Computed values

crystal & symmetry & functional & result \\
\hline
Ti2CO & R-3m, No. 166 & DFT-PBE & density 5.078 g/cm³; mean distance to the nearest neighbour 2.131 Å; lattice constant a 3.037 Å; lattice constant c 15.20 Å; mean distance from the Ti site to its 6 nearest neighbours 2.165 Å \\
tetragonal perovskite Ti2LiLaO6 & - & DFT-PBE & density 4.744 g/cm³; mean distance to the nearest neighbour 2.091 Å; lattice constant a 3.876 Å; lattice constant c 7.866 Å; mean distance from the Li site to its 12 nearest neighbours 2.813 Å \\
Pb3CGe2 & P3m1, No. 156 & DFT-PBEsol & density 7.925 g/cm³; mean distance to the nearest neighbour 2.518 Å; lattice constant a 4.213 Å; lattice constant c 10.62 Å; mean distance from the Pb site to its first shell of neighbours 2.589 Å \\
GeSi9 & I-4m2 & DFT-PBEsol & density 2.662 g/cm³; mean distance to the nearest neighbour 2.359 Å; lattice constant a 3.859 Å; lattice constant c 27.27 Å; mean distance from the Ge site to its 4 nearest neighbours 2.386 Å \\